RhTe2 (P-3m1): theory against experiment

Density
- calculated, LDA: 8.67 g/cm³
- expt.: 8.26 g/cm³ (X-ray density)